1. (1 1 0)-oriented Hf1 Sc1 Zn2 surface (No. 225), 6.9-Å-thick slab: LDA (remark: doubtful: it includes the strain energy of another functional's geometry) surface energy 1.97 J/m2
2. (0 0 1)-oriented O3 Pd1 Ra2 surface (No. 71), 6.7-Å-thick slab: r2SCAN+SOC (remark: doubtful: it includes the strain energy of another functional's geometry) surface energy 0.43 J/m2
3. (0 0 1)-oriented Fe1 Li1 O6 Sn2 surface (No. 15), 11.0-Å-thick slab: PBEsol (remark: not the ground state) surface energy 1.08 J/m2
4. (1 0 0)-oriented Ni2 Sn1 Y2 surface (No. 127), 7.3-Å-thick slab: PBEsol surface energy 1.51 J/m2
5. (11-20)-oriented Al1 H1 Si1 Sr1 surface (No. 156), 4.2-Å-thick slab: PBEsol surface energy 1.02 J/m2
6. (1 0 0)-oriented N4 Nb2 V1 Zr1 surface (No. 44), 7.4-Å-thick slab: optPBE-vdW (remark: doubtful: it includes the strain energy of another functional's geometry) surface energy 2.64 J/m2
7. (1 1 0)-oriented Ag1 In4 surface (No. 139), 7.0-Å-thick slab: HSE06 (remark: doubtful: it includes the strain energy of another functional's geometry) surface energy 0.41 J/m2
8. SrRuAgP (P4/nmm), (100) surface, 7.9 Å film: r2SCAN+rVV10 (remark: doubtful: it includes the strain energy of another functional's geometry) surface energy 1.34 J/m2
9. (0 0 1)-oriented Ag3 Au1 surface (No. 63), 4.7-Å-thick slab: r²SCAN surface energy 0.86 J/m2
10. (1 0 0)-oriented Au1 Nb2 surface (No. 129), 5.0-Å-thick slab: r²SCAN surface energy 2.15 J/m2
11. (0 1 0)-oriented Co5 Ga6 Ni1 surface (No. 65), 6.0-Å-thick slab: r²SCAN (remark: doubtful: it includes the strain energy of another functional's geometry) surface energy 1.59 J/m2
12. (1 0 1)-oriented Al2 Co3 Mo1 surface (No. 123), 7.9-Å-thick slab: PBEsol surface energy 3.06 J/m2
13. (1 0 0)-oriented Ag2 Ga1 Sr2 surface (No. 15), 10.0-Å-thick slab: PET-MAD-S 1.6 (machine-learned potential) surface energy 0.62 J/m2
14. (0 1 0)-oriented As1 Se1 Y1 surface (No. 62), 9.6-Å-thick slab: r²SCAN surface energy 1.27 J/m2
15. (1 1 0)-oriented Ca3 In4 Mg1 surface (No. 123), 10.5-Å-thick slab: PBEsol (remark: doubtful: the cells may differ in a second way, such as a distortion that only some of them made, so their differences needn't come from the stated change) surface energy 0.64 J/m2
16. (10-11)-oriented Co5 Te6 surface (No. 148), 5.4-Å-thick slab: HSE06 (remark: doubtful: it includes the strain energy of another functional's geometry) surface energy 0.68 J/m2
17. (1 0 0)-oriented Ca1 Co1 Ru1 Si2 surface (No. 119), 8.0-Å-thick slab: MS-B86bl (remark: doubtful: it includes the strain energy of another functional's geometry) surface energy 1.93 J/m2
18. (1 0 0)-oriented Ni4 Pd3 Pt1 surface (No. 139), 9.4-Å-thick slab: PBEsol surface energy 2.19 J/m2
19. (0001)-oriented Mo6 V1 surface (No. 166), 6.3-Å-thick slab: PBEsol surface energy 3.44 J/m2
20. (1 1 0)-oriented simple cubic Po surface, 11.7-Å-thick slab: r²SCAN surface energy 0.29 J/m2
21. (10-10)-oriented Al1 Ti2 surface (No. 194), 15.6-Å-thick slab: HSE06 (remark: doubtful: it includes the strain energy of another functional's geometry) surface energy 2.44 J/m2
22. (0 1 0)-oriented Ru2 Si4 Zr3 surface (No. 12), 8.0-Å-thick slab: r²SCAN surface energy 2.15 J/m2
23. (1 1 0)-oriented Heusler PrAu2In surface, 5.0-Å-thick slab: PBEsol surface energy 0.91 J/m2
24. (1 0 0)-oriented N1 Sc3 Si1 surface (No. 127), 9.1-Å-thick slab: LDA (remark: doubtful: it includes the strain energy of another functional's geometry) surface energy 1.69 J/m2